DFT results

formula & case & functional & remark & gallium-71 quadrupolar coupling C_Q [MHz] & ηQ \\
\hline
amorphous InGaZnO4 & Ga atom (bonded to 5 O; 3.79 Å from the defect) at interstitial H (charge -1; as H on metal; nearest metals Zn at 1.6 Å, In at 2.0 Å, Zn at 2.5 Å, Zn at 2.5 Å and Ga at 3.0 Å) & r2SCAN meta-GGA & such values missed their lab check; a learned potential made the glass; usually not the lowest form at this charge & -28.2 & 0.24 \\